We ran DFT (LDA) on the point defect Ga_Mg in K₂MgC₂O₆ (R3̄m) (1 out of 4) and found that its net spin magnetisation per cell is 1 μB and its largest on-site spin moment is 0.419 μB.
We ran DFT (r2SCAN) on a neutral O vacancy (site 4 of 6) in ScZn3InO6 (R3m) (33-atom cell) and found that its average outward movement of the atoms coordinating the defect site is -0.054 Å and its greatest distance moved by any host atom is 0.074 Å.
We ran hybrid DFT (HSE06) on the point defect Se_Br (6-fold site) in CsLi₂BaBr₅ (P4/mmm) (1 out of 20) (remark: doubtful: the run may have ended in a false, metastable or unconverged electronic or spin state) and found that its theoretical widest band gap in the vicinity of the Fermi level is 3.709 eV and its theoretical energy gap between occupied and unoccupied states is 0.000 eV.
When Hf₄Ru₅Zn (P4/mmm) is calculated with DFT (PBEsol), the D(E) averaged from about 0.4 eV below to about 0.4 eV above E_F is 0.470 states/eV per atom.
When the point defect Re_Ge in Ge₂N₂O (Cmc2₁) (25% Re substitution) is calculated with MS1, the theoretical energy gap between occupied and unoccupied states is 0.371 eV.
When a (110)-oriented Hf₂MnRh surface (Fm3̄m) (film thickness 11.2 Å) is calculated with DFT (r2SCAN), the magnetic moment per atom is 0.3 Bohr magnetons per atom.
When a (112̄0)-oriented Rh₂Co₃Ni surface (P3m1) (film thickness 5.1 Å) is calculated with DFT (PBEsol), the magnetic moment per atom is 1.2 Bohr magnetons per atom.
When the neutral point defect V_W (next to 2 S and 4 Se) in TaW₃S₅Se₃ (Pm) (24-atom supercell, referenced to the pure elements) is calculated with r2SCAN+D3(BJ), the energy of formation is 4.1 eV.
We ran hybrid DFT (HSE06) on the (010) surface of SrSbO2Cl (P21/m) (4.2 Å film) and found that its ⟨d_NN⟩ is 2.207 Å, its slab thickness between the outermost nuclei is 3.163 Å and its shortest nearest-neighbor distance is 1.897 Å.
We ran DFT (LDA) on Li₃AgLu₄Te₈ (P3̄m1) (remark: doubtful: it includes the strain energy of another functional's geometry) and found that its enthalpy of formation is -1.1 eV/atom.
When a (111)-oriented VRu₃ surface (Pm3̄m) (film thickness 6.5 Å) is calculated with DFT (r2SCAN), the ⟨d_NN⟩ is 2.585 Å, the slab thickness between the outermost nuclei is 4.241 Å and the shortest nearest-neighbor distance is 2.535 Å.
We ran r2SCAN+rVV10 on CaY₂Zn₂ (P4/mbm) (remark: doubtful: it includes the strain energy of another functional's geometry) and found that its enthalpy of formation is -0.2 eV/atom.